Relaxed structures from a DFT study of Al on Sn's site in free-standing monolayer SnS (puckered)

They can include metastable forms and reference structures, such as a clean host or a free molecule. Learned potentials proposed many of the starting structures, and made any amorphous part.

A slab (AlS50Sn49, net moment 1 μB), relaxed in HSE06:
100
Lattice="19.8228 0 0 0 22.1929 0 0 0 19" pbc="T T F"
S 2.024 2.609 7.936
Sn 4.03 4.387 7.917
Sn 19.781 22.069 7.907
Sn 15.865 4.337 8.015
Sn 7.999 4.387 8.033
Sn 11.902 8.845 8.041
Sn 15.793 8.972 7.98
Sn 3.946 0.059 8.06
Sn 11.93 4.389 8.065
Sn 0.06 8.806 8.055
Sn 7.957 8.882 8.063
Sn 0.013 13.274 8.092
Sn 3.963 13.256 8.121
Sn 7.893 13.265 8.138
Sn 11.865 13.342 8.127
Sn 15.854 13.311 8.09
Sn 0.013 17.685 8.083
Sn 3.978 17.713 8.116
Sn 15.85 17.721 8.118
Sn 11.882 22.127 8.111
Sn 15.849 22.131 8.108
Sn 7.913 22.171 8.149
S 17.762 7.245 8.177
Sn 3.89 8.735 8.165
Sn 11.861 17.745 8.162
Sn 7.895 17.755 8.177
S 6.002 2.654 8.4
S 5.985 7.134 8.418
S 9.93 7.109 8.431
S 13.885 7.129 8.383
S 17.841 11.551 8.435
S 2.003 20.45 8.394
S 9.95 2.65 8.462
S 13.891 2.621 8.453
S 17.85 2.631 8.484
S 1.988 11.541 8.496
S 5.922 11.486 8.494
S 9.903 11.571 8.494
S 13.845 11.615 8.48
S 2.001 15.97 8.491
S 5.947 15.986 8.54
S 9.863 16.017 8.546
S 13.858 16.002 8.522
S 17.843 15.983 8.49
S 9.898 20.409 8.54
S 13.873 20.391 8.5
S 17.832 20.373 8.462
Sn 19.762 4.486 8.606
S 1.937 6.922 8.598
S 5.9 20.497 8.589
Al 1.841 2.021 10.093
S 0.12 0.517 10.411
S 4.154 4.813 10.475
S 15.906 4.918 10.507
S 15.85 9.322 10.527
S 11.911 0.445 10.627
S 15.87 0.394 10.624
S 7.913 0.505 10.648
S 3.702 0.801 10.578
S 7.985 4.872 10.555
S 11.955 4.903 10.571
Sn 18.03 6.462 10.599
S 7.943 9.305 10.595
S 11.905 9.318 10.57
S 19.793 9.293 10.571
S -0.001 13.749 10.615
S 3.961 13.737 10.645
S 15.861 13.767 10.617
S 0.028 18.204 10.597
S 3.941 18.215 10.631
S 15.874 18.209 10.646
S 3.934 9.251 10.669
S 7.904 13.738 10.661
S 11.869 13.788 10.656
S 7.892 18.242 10.707
S 11.879 18.213 10.683
Sn 5.905 2.354 10.948
Sn 6.037 6.625 10.927
Sn 9.982 6.623 10.949
Sn 13.953 6.67 10.91
Sn 1.969 19.984 10.934
Sn 17.892 2.148 10.991
Sn 9.917 2.195 10.996
Sn 13.904 2.162 10.98
S 0.85 3.825 11.026
Sn 1.947 11 11.009
Sn 5.926 11.001 11.011
Sn 9.925 11.042 11.003
Sn 13.892 11.047 10.986
Sn 17.839 11.029 10.955
Sn 1.982 15.479 11.013
Sn 13.874 15.497 11.035
Sn 17.848 15.48 11.011
Sn 17.852 19.912 10.986
Sn 13.878 19.951 11.031
Sn 2.084 6.239 11.093
Sn 5.927 15.47 11.054
Sn 9.877 15.493 11.059
Sn 5.918 19.935 11.078
Sn 9.903 19.971 11.063

A slab (AlS50Sn49, net moment 1 μB), relaxed in HSE06:
100
Lattice="19.8228 0 0 0 22.1929 0 0 0 19" pbc="T T F"
S 2.02 2.641 7.938
Sn 4.021 4.424 7.92
Sn 19.774 22.104 7.911
Sn 7.991 4.423 8.032
Sn 15.858 4.369 8.011
Sn 11.893 8.882 8.045
Sn 15.779 9.015 7.984
Sn 7.908 0.012 8.14
Sn 3.941 0.093 8.061
Sn 11.922 4.426 8.063
Sn 0.049 8.85 8.054
Sn 7.948 8.918 8.067
Sn 0.005 13.312 8.095
Sn 3.957 13.292 8.123
Sn 7.886 13.299 8.142
Sn 15.846 13.348 8.096
Sn 11.856 13.377 8.134
Sn 0.004 17.72 8.083
Sn 3.972 17.745 8.113
Sn 15.841 17.754 8.119
Sn 11.875 22.161 8.108
Sn 15.838 22.164 8.106
S 17.751 7.292 8.174
Sn 3.88 8.77 8.168
Sn 7.89 17.785 8.175
Sn 11.854 17.779 8.163
S 5.993 2.689 8.396
S 13.884 2.657 8.45
S 9.921 7.146 8.434
S 5.977 7.169 8.42
S 13.876 7.166 8.384
S 17.832 11.588 8.439
S 1.996 20.482 8.393
S 9.943 2.684 8.458
S 17.839 2.661 8.483
S 5.914 11.521 8.497
S 1.982 11.58 8.499
S 9.897 11.605 8.501
S 13.835 11.652 8.488
S 1.994 16.005 8.489
S 5.942 16.018 8.54
S 9.855 16.049 8.549
S 13.85 16.036 8.527
S 17.835 16.018 8.493
S 9.893 20.445 8.536
S 13.864 20.422 8.499
S 17.825 20.406 8.458
Sn 19.754 4.516 8.609
S 1.923 6.958 8.594
S 5.894 20.532 8.581
Al 1.835 2.055 10.094
S 0.114 0.55 10.415
S 4.142 4.85 10.477
S 15.903 4.956 10.503
S 15.841 9.358 10.533
S 15.862 0.427 10.621
S 7.906 0.539 10.639
S 11.905 0.481 10.624
S 3.696 0.832 10.579
S 7.976 4.904 10.553
S 11.946 4.937 10.569
Sn 18.023 6.496 10.588
S 7.934 9.339 10.6
S 19.787 9.33 10.572
S 11.898 9.351 10.576
S 3.954 13.774 10.647
S 15.853 13.805 10.623
S 19.816 13.787 10.618
S 0.02 18.239 10.595
S 3.937 18.25 10.627
S 15.868 18.245 10.647
S 3.926 9.283 10.672
S 7.896 13.771 10.666
S 11.861 13.825 10.664
S 11.87 18.25 10.683
S 7.884 18.282 10.705
Sn 5.899 2.384 10.945
Sn 6.028 6.657 10.93
Sn 13.945 6.706 10.908
Sn 1.964 20.015 10.933
Sn 9.909 2.231 10.992
Sn 13.896 2.197 10.977
Sn 17.882 2.18 10.991
S 0.842 3.858 11.025
Sn 9.972 6.655 10.951
Sn 1.94 11.035 11.012
Sn 5.917 11.034 11.014
Sn 9.916 11.074 11.009
Sn 13.882 11.082 10.993
Sn 17.831 11.064 10.958
Sn 1.975 15.517 11.013
Sn 13.866 15.536 11.041
Sn 17.841 15.519 11.014
Sn 17.845 19.949 10.983
Sn 13.869 19.988 11.03
Sn 2.071 6.278 11.089
Sn 5.92 15.505 11.054
Sn 9.868 15.528 11.062
Sn 5.91 19.975 11.071
Sn 9.894 20.009 11.06

A slab (AlS50Sn49, charge -1), relaxed in HSE06:
100
Lattice="19.8228 0 0 0 22.1929 0 0 0 19" pbc="T T F"
S 2.201 2.336 7.866
Sn 3.996 4.306 7.907
Sn 19.77 22.1 7.894
Sn 3.939 0.134 8.027
Sn 15.838 4.304 8.044
Sn 15.789 9.005 8.026
Sn 8.002 4.406 8.051
Sn 11.919 4.397 8.102
Sn 0.023 8.826 8.105
Sn 7.946 8.908 8.113
Sn 11.921 8.869 8.109
Sn 0.009 13.301 8.147
Sn 0.015 17.721 8.116
Sn 3.861 8.753 8.202
Sn 3.964 13.3 8.176
Sn 7.9 13.315 8.207
Sn 15.858 13.339 8.159
Sn 11.857 13.397 8.195
Sn 11.869 17.748 8.235
Sn 3.992 17.766 8.16
Sn 15.85 17.75 8.177
Sn 7.906 22.07 8.176
Sn 11.877 22.126 8.159
Sn 15.847 22.176 8.157
S 17.733 7.292 8.264
Sn 7.906 17.808 8.256
S 6.031 2.659 8.39
S 5.974 7.157 8.423
S 13.888 7.153 8.445
S 2.003 20.49 8.369
S 13.841 2.592 8.467
S 17.815 2.638 8.483
S 9.945 2.664 8.479
S 9.93 7.144 8.467
S 5.929 11.538 8.545
S 1.992 11.584 8.538
S 17.846 11.578 8.501
S 13.832 11.676 8.536
S 1.999 16.008 8.526
S 17.845 16.021 8.539
S 13.876 20.413 8.548
S 17.813 20.391 8.475
S 1.928 6.959 8.604
S 9.898 11.613 8.555
S 5.951 16.033 8.592
S 9.892 16.029 8.631
S 13.875 16.011 8.595
S 5.999 20.349 8.632
S 9.923 20.369 8.609
Sn 19.603 4.676 8.723
Al 1.89 1.957 10.047
S 0.119 0.512 10.391
S 4.132 4.79 10.457
S 15.874 4.844 10.525
S 3.758 0.742 10.581
S 7.979 4.892 10.568
S 11.948 4.916 10.604
S 7.931 9.321 10.642
S 19.81 9.303 10.621
S 11.901 9.352 10.631
S 15.817 9.387 10.563
S 0.037 18.258 10.617
S 15.872 0.423 10.669
S 7.91 0.491 10.658
S 11.893 0.45 10.666
Sn 18.016 6.419 10.705
S 3.94 9.283 10.703
S 0.004 13.788 10.664
S 3.958 13.784 10.693
S 7.899 13.788 10.728
S 11.881 13.809 10.728
S 15.881 13.794 10.684
S 3.932 18.247 10.671
S 15.886 18.248 10.698
S 7.944 18.196 10.804
S 11.913 18.226 10.754
Sn 5.907 2.341 10.938
Sn 5.992 6.606 10.92
Sn 1.981 20.052 10.916
Sn 9.899 2.195 11.005
Sn 13.904 2.181 10.997
Sn 17.924 2.221 10.978
S 0.923 3.742 10.991
Sn 9.979 6.636 10.975
Sn 14.004 6.638 10.957
Sn 1.943 11.015 11.045
Sn 17.839 11.021 11.015
Sn 13.885 11.096 11.038
Sn 1.982 15.529 11.045
Sn 17.864 19.969 10.997
Sn 2.012 6.189 11.077
Sn 5.919 11.023 11.053
Sn 9.917 11.058 11.051
Sn 5.923 15.52 11.101
Sn 9.887 15.525 11.134
Sn 13.883 15.512 11.103
Sn 17.861 15.517 11.056
Sn 5.962 19.922 11.112
Sn 9.925 19.956 11.132
Sn 13.898 19.992 11.076

A slab (AlS50Sn49, charge +1), relaxed in rev-vdW-DF2:
100
Lattice="20.2639 0 0 0 21.2164 0 0 0 19" pbc="T T F"
S 2.062 2.458 7.811
Sn 4.164 4.37 7.906
Sn 20.194 21.149 7.878
Sn 8.086 0.042 8.148
Sn 12.142 0.035 8.148
Sn 4.022 0.104 8.061
Sn 16.175 0.057 8.119
Sn 0.022 4.308 8.069
Sn 8.162 4.295 8.064
Sn 12.156 4.283 8.122
Sn 16.18 4.341 8.107
Sn 4.057 8.57 8.119
Sn 8.135 8.58 8.107
Sn 4.061 17.017 8.14
Sn 20.256 16.974 8.12
Sn 0.02 8.547 8.152
Sn 12.143 8.573 8.168
Sn 16.207 8.55 8.212
Sn 0.005 12.779 8.17
Sn 4.052 12.784 8.157
Sn 8.093 12.808 8.202
Sn 16.232 12.793 8.211
Sn 8.108 17.026 8.231
Sn 12.16 17.046 8.226
Sn 16.195 17.014 8.178
Sn 12.177 12.79 8.253
S 6.096 2.524 8.397
S 18.214 2.553 8.394
S 6.118 6.782 8.429
S 2.021 19.477 8.381
S 10.143 2.477 8.498
S 14.19 2.505 8.513
S 2.023 6.726 8.459
S 18.314 6.68 8.545
S 10.138 6.759 8.526
S 2.038 10.985 8.544
S 6.075 10.977 8.549
S 2.027 15.209 8.534
S 18.213 19.443 8.482
S 14.184 19.453 8.544
S 14.163 6.791 8.555
S 14.244 10.919 8.598
S 10.146 11.028 8.593
S 18.223 10.988 8.576
S 6.097 15.23 8.577
S 10.142 15.204 8.609
S 14.174 15.239 8.624
S 18.228 15.205 8.561
S 6.021 19.506 8.589
S 10.119 19.467 8.569
Al 1.788 2.073 10.021
S 0.119 0.524 10.423
S 4.132 4.611 10.497
S 3.642 0.832 10.602
S 8.096 4.596 10.641
S 8.04 0.417 10.699
S 12.158 0.378 10.717
S 16.241 0.403 10.679
S 0.616 3.967 10.653
S 12.133 4.603 10.695
S 16.188 4.674 10.695
S 4.043 8.805 10.701
S 0.022 8.874 10.725
S 8.094 8.85 10.691
S 0.007 13.09 10.744
S 4.051 13.106 10.731
S 0.014 17.371 10.68
S 4.018 17.37 10.705
S 16.322 8.74 10.82
S 12.135 8.879 10.759
S 8.089 13.107 10.784
S 12.21 13.057 10.84
S 16.217 13.118 10.787
S 8.084 17.374 10.812
S 12.145 17.39 10.795
S 16.24 17.378 10.756
Sn 18.284 2.238 10.963
Sn 5.979 2.328 10.99
Sn 2.125 6.269 11.009
Sn 6.098 6.43 11.001
Sn 1.993 19.217 10.981
Sn 10.082 2.164 11.081
Sn 14.188 2.172 11.084
Sn 10.105 6.397 11.088
Sn 14.103 6.403 11.119
Sn 18.037 6.61 11.091
Sn 2.043 10.641 11.117
Sn 6.054 10.623 11.112
Sn 18.32 10.684 11.145
Sn 2.036 14.914 11.112
Sn 6.049 14.899 11.149
Sn 18.254 14.902 11.136
Sn 6.078 19.122 11.136
Sn 18.229 19.144 11.059
Sn 10.131 19.209 11.147
Sn 14.18 19.189 11.124
Sn 10.081 10.649 11.156
Sn 14.112 10.683 11.152
Sn 10.124 14.878 11.172
Sn 14.212 14.913 11.189

A slab (AlS50Sn49, net moment 1 μB), relaxed in rev-vdW-DF2:
100
Lattice="20.2639 0 0 0 21.2164 0 0 0 19" pbc="T T F"
Sn 4.093 4.317 7.946
Sn 20.216 21.178 7.889
Sn 4.018 0.118 8.042
S 2.044 2.458 7.977
Sn 16.232 4.243 8.01
Sn 8.148 4.28 8.038
Sn 0.03 8.526 7.999
Sn 12.175 8.516 8.036
Sn 8.141 8.562 8.031
Sn 16.162 8.6 7.957
Sn 0.002 12.767 8.041
Sn 16.199 12.792 8.044
Sn 0.003 16.98 8.039
Sn 12.153 0.043 8.085
Sn 8.088 0.059 8.106
Sn 16.205 0.054 8.097
Sn 12.178 4.286 8.056
Sn 4.036 8.493 8.107
Sn 4.058 12.758 8.067
Sn 8.101 12.773 8.097
Sn 12.145 12.816 8.083
Sn 4.069 17.019 8.064
Sn 8.079 17.05 8.13
Sn 12.131 17.049 8.119
Sn 16.196 17.018 8.069
S 18.164 6.835 8.154
S 6.093 2.491 8.396
S 10.149 2.475 8.444
S 14.201 2.468 8.434
S 10.15 6.721 8.42
S 14.189 6.715 8.376
S 6.133 6.769 8.393
S 6.071 10.936 8.438
S 2.038 10.975 8.426
S 14.149 11.024 8.434
S 18.233 10.98 8.382
S 2.044 15.212 8.429
S 18.232 15.211 8.433
S 18.229 19.43 8.426
S 2.036 19.463 8.36
S 18.275 2.468 8.454
S 2.008 6.64 8.498
S 10.147 10.998 8.453
S 6.094 15.219 8.475
S 14.172 15.242 8.474
S 10.089 15.255 8.491
S 6.035 19.517 8.521
S 10.129 19.469 8.49
S 14.195 19.457 8.463
Sn 20.235 4.378 8.634
Al 1.877 1.919 10.169
S 0.133 0.408 10.455
S 4.2 4.615 10.531
S 16.227 8.817 10.547
S 3.755 0.683 10.625
S 8.127 4.595 10.609
S 12.193 4.61 10.62
S 16.27 4.627 10.565
S 12.178 8.836 10.608
S 20.241 8.838 10.566
S 8.134 8.856 10.604
S 0.002 13.082 10.609
S 4.054 13.075 10.637
S 16.207 13.095 10.615
S 0.013 17.324 10.604
S 4.044 17.336 10.63
S 16.23 17.348 10.648
S 16.234 0.348 10.666
S 8.085 0.402 10.663
S 12.181 0.377 10.654
Sn 18.388 6.32 10.684
S 4.04 8.806 10.669
S 8.095 13.077 10.667
S 12.145 13.118 10.661
S 8.072 17.383 10.713
S 12.146 17.358 10.686
Sn 2.006 19.152 10.946
Sn 18.297 2.144 11.012
Sn 10.125 2.172 11.018
Sn 14.206 2.171 11.005
Sn 6.032 2.295 10.979
Sn 6.15 6.44 10.965
Sn 10.184 6.406 10.989
Sn 14.256 6.42 10.952
Sn 2.002 10.61 10.992
Sn 6.081 10.623 11.008
Sn 10.161 10.642 11.014
Sn 14.225 10.617 10.99
Sn 18.247 10.612 10.955
Sn 2.027 14.881 11
Sn 6.062 14.871 11.038
Sn 14.184 14.886 11.035
Sn 18.241 14.865 11.001
Sn 18.231 19.094 10.99
Sn 14.183 19.156 11.035
S 0.86 3.703 11.111
Sn 2.138 6.188 11.07
Sn 10.123 14.887 11.053
Sn 6.074 19.121 11.059
Sn 10.126 19.183 11.058

A slab (AlS50Sn49, charge -1), relaxed in rev-vdW-DF2:
100
Lattice="20.2639 0 0 0 21.2164 0 0 0 19" pbc="T T F"
Sn 20.212 21.18 7.846
S 2.152 2.292 7.922
Sn 4.056 4.252 7.933
Sn 3.997 0.13 7.961
Sn 16.239 4.227 8.038
Sn 8.144 4.267 8.034
Sn -0.002 8.484 8.02
Sn 8.124 8.552 8.04
Sn 16.155 8.586 7.96
Sn 20.254 12.748 8.044
Sn 0 16.973 8.015
Sn 4.073 17.02 8.04
Sn 8.084 0.017 8.099
Sn 12.162 0.043 8.093
Sn 16.217 0.081 8.122
Sn 12.18 4.285 8.075
Sn 4.001 8.458 8.129
Sn 12.182 8.506 8.058
Sn 4.05 12.745 8.067
Sn 8.098 12.775 8.096
Sn 12.125 12.832 8.069
Sn 16.185 12.784 8.054
Sn 12.125 17.046 8.127
Sn 16.191 17.02 8.064
Sn 8.069 17.07 8.121
S 18.138 6.836 8.263
S 2.024 19.447 8.302
S 14.183 2.448 8.441
S 6.113 2.463 8.362
S 10.154 2.473 8.438
S 10.148 6.717 8.419
S 14.186 6.705 8.403
S 6.123 6.76 8.382
S 6.075 10.937 8.436
S 2.03 10.968 8.428
S 18.23 10.969 8.395
S 14.119 11.051 8.434
S 2.043 15.209 8.405
S 18.224 15.209 8.42
S 18.217 19.421 8.397
S 18.26 2.467 8.462
S 2.003 6.612 8.503
S 10.138 10.998 8.452
S 6.09 15.219 8.459
S 14.178 15.232 8.471
S 10.101 15.258 8.501
S 6.108 19.434 8.502
S 10.147 19.442 8.487
S 14.204 19.463 8.461
Sn 20.123 4.511 8.803
Al 1.928 1.827 10.117
S 0.135 0.363 10.403
S 4.182 4.573 10.511
S 16.161 8.872 10.528
S 8.093 0.38 10.649
S 3.81 0.587 10.566
S 8.12 4.583 10.6
S 12.197 4.61 10.634
S 16.266 4.574 10.584
S 8.128 8.847 10.608
S 12.161 8.837 10.621
S 20.243 8.814 10.579
S -0.001 13.085 10.606
S 4.05 13.076 10.63
S 12.138 13.128 10.644
S 16.211 13.09 10.621
S 0.014 17.317 10.573
S 4.044 17.335 10.6
S 16.235 17.35 10.638
S 16.237 0.335 10.691
S 12.174 0.366 10.657
S 4.046 8.811 10.684
S 8.091 13.092 10.661
S 8.096 17.35 10.71
S 12.163 17.354 10.69
Sn 18.46 6.266 10.824
Sn 6.015 2.273 10.941
Sn 6.105 6.398 10.944
Sn 2.009 19.157 10.892
Sn 10.12 2.158 11.005
Sn 14.229 2.168 11.009
Sn 18.348 2.179 11.006
Sn 10.181 6.397 10.982
Sn 14.311 6.394 10.974
Sn 1.995 10.589 10.989
Sn 6.072 10.613 11.003
Sn 10.149 10.634 11.007
Sn 14.198 10.643 10.992
Sn 18.225 10.573 10.962
Sn 2.024 14.884 10.973
Sn 6.06 14.877 11.018
Sn 14.177 14.879 11.027
Sn 18.242 14.866 10.985
Sn 6.093 19.104 11.03
Sn 18.241 19.101 10.957
Sn 14.205 19.17 11.028
Sn 2.019 6.098 11.071
Sn 10.117 14.898 11.054
Sn 10.138 19.168 11.051
S 0.96 3.555 11.154
